First-principles data

Within HSE06 hybrid DFT, hexagonal La2Ni3Ge (space group No. 187) (+0.5% biaxial strain in the (0001) plane) is found to have a calculated electronic band gap of 0.00 eV.